DFT results

gallium phosphide by HSE06@PBE -> calculated widest gap near the Fermi level 2.336 eV, calculated gap between filled and empty levels 2.336 eV [measured: band gap 2.25 eV (p-type)]